Computed values

Calculations on Mg3CuIn (C2/m) with r2SCAN yield an interband ε2 (0.5 eV) of 70, an interband ε2 (0.75 eV) of 47, an interband ε2 (1 eV) of 36, an interband ε2 (1.25 eV) of 29, an interband ε2 (1.5 eV) of 26 and an interband ε2 (2 eV) of 31.
Calculations on Sr$_2$Ni$_2$In (C2/c, #15) with r2SCAN yield an interband ε2 (0.5 eV) of 62, an interband ε2 (0.75 eV) of 44, an interband ε2 (1 eV) of 36, an interband ε2 (1.25 eV) of 31, an interband ε2 (1.5 eV) of 22 and an interband ε2 (2 eV) of 15.
Calculations on WPt12Cu3 (P4/mmm) with r2SCAN yield an interband ε2 (0.5 eV) of 159, an interband ε2 (0.75 eV) of 126, an interband ε2 (1 eV) of 81, an interband ε2 (1.25 eV) of 53, an interband ε2 (1.5 eV) of 44 and an interband ε2 (2 eV) of 24.
Calculations on ScPtZn (Cmcm, #63) with r2SCAN yield an interband ε2 (0.5 eV) of 45, an interband ε2 (0.75 eV) of 35, an interband ε2 (1 eV) of 32, an interband ε2 (1.25 eV) of 24, an interband ε2 (1.5 eV) of 16 and an interband ε2 (2 eV) of 11.
With r2SCAN, we obtain for E-type ytterbium(III) sulfide an interband ε2 (3 eV) of 0.31 and an interband ε2 (5 eV) of 6.1.
Calculations on Pd14SnTe (P4/mmm) with r2SCAN yield an interband ε2 (3 eV) of 11 and an interband ε2 (5 eV) of 5.6.
With r2SCAN, we obtain for Tm4B3C4 (P-1) an interband ε2 (3 eV) of 8.0 and an interband ε2 (5 eV) of 6.1.
Calculations on Sr$_3$Zn$_3$Bi (P6$_3$/m, #176) with r2SCAN yield an interband ε2 (0.5 eV) of 8.6, an interband ε2 (0.75 eV) of 13, an interband ε2 (1 eV) of 22, an interband ε2 (1.25 eV) of 21, an interband ε2 (1.5 eV) of 18 and an interband ε2 (2 eV) of 16.
With r2SCAN, we obtain for Pd14GaSn (P4/mmm) an interband ε2 (3 eV) of 11 and an interband ε2 (5 eV) of 5.4.
Calculations on K$_2$Pd$_3$Tl (R$\bar{3}$m, #166) with r2SCAN yield an interband ε2 (3 eV) of 8.2 and an interband ε2 (5 eV) of 3.0.
Calculations on Sc$_6$Mg$_2$ON (Fm$\bar{3}$m, #225) with r2SCAN yield an interband ε2 (3 eV) of 15 and an interband ε2 (5 eV) of 6.5.
Calculations on NaCaRh4Ge4 (P4/mmm) with r2SCAN yield an interband ε2 (3 eV) of 9.3 and an interband ε2 (5 eV) of 5.7.